DFT results

formula  system  theory  remark  log10 of the reaction rate per bond in 1/s from the Eyring equation at 80 °C with 1 M etchant
the aqueous cleavage of the Si-H bond of Si(OSiH3)(SiH3)(OH)-H (a cluster model of silicon with oxygen) by HF  3 further explicit waters, etchant at 1 mol/L, associative path  DLPNO-CCSD(T)/CBS//B3LYP-D4 plus ωB97M-V/SMD solvation  this method missed its lab check; the change with temperature is unreliable  -0.3